Calculated properties

We ran DFT-r2SCAN on LiCaSi2 in Pnma and found that its average imaginary part of the interband relative permittivity (800–2500 nm) is 12.
We ran DFT-r2SCAN on trigonal Ca1 F9 Mg2 Rb3 in P-3m1, trigonal and found that its density of states effective mass for electrons is 0.48 mₑ, its electron effective density of states (Nc) at room temperature is 8.5e+18 cm^-3, its energy separation to the next conduction band is 1.66 eV, its hole effective mass mp* is 5.2 mₑ, its effective hole mass for density of states calculations is 16 mₑ and its NV (300 K) is 1.6e+21 cm^-3.
When tetragonal Cu3 Ga4 Ir1 Sr2 in P-4m2, tetragonal is calculated with DFT-r2SCAN, the Bader volume averaged over Sr sites is 18.1 Å3, the Bader volume averaged over Ir sites is 24.8 Å3, the Bader volume averaged over Cu sites is 17.7 Å3 and the Bader volume averaged over Ga sites is 18.4 Å3.
We ran DFT-r2SCAN on triclinic Ga2 In2 Mg3 in P-1, triclinic and found that its mean net atomic charge of Mg from Bader analysis is 1.40 e, its mean net atomic charge of In from Bader analysis is -1.14 e and its mean net atomic charge of Ga from Bader analysis is -0.96 e.
When rhombohedral Al1 F6 Ir1 in R-3, rhombohedral is calculated with r2SCAN shifted to the HSE06 gap, the real part of the refractive index at 589 nm with the electric field perpendicular to c is 1.60 and the refractive index at 589 nm for light polarized along c is 1.61.
When monoclinic N4 Sc2 Ta1 Ti1 in P2/m, monoclinic is calculated with DFT-r2SCAN, the nitrogen 2p occupation number per atom is 4.2 and the EF-referenced center of mass of the occupied N 2p partial DOS is -5.26 eV.
When trigonal Br6 K1 Pu1 V1 in P-31c, trigonal is calculated with DFT-HSE06, the calculated smallest direct band-gap energy Eg,dir is 2.71 eV.
We ran r2SCAN+U on trigonal Ag1 Co1 F6 In1 in P-31c, trigonal and found that its paramagnetic Curie–Weiss temperature is -0.77 K.
We ran r2SCAN+U+rVV10 shifted to the HSE06 gap on rhombohedral Cl6 Pb2 V1 in R-3, rhombohedral and found that its real part of the refractive index at 589 nm with the electric field perpendicular to c is 2.12 and its refractive index at 589 nm for light polarized along c is 2.08.
When monoclinic Al4 Li9 in C2/m, monoclinic is calculated with DFT-r2SCAN, the formation enthalpy is -0.16 eV per atom.
When LiC12 in P6/mmm is calculated with r2SCAN+rVV10, the mean net atomic charge of Li from Bader analysis is 0.89 e and the mean net atomic charge of C from Bader analysis is -0.07 e.
When tetragonal Hf2 Pd1 Pt9 in P4/mmm, tetragonal is calculated with DFT-r2SCAN, the mean atomic volume is 15.8 A^3/atom.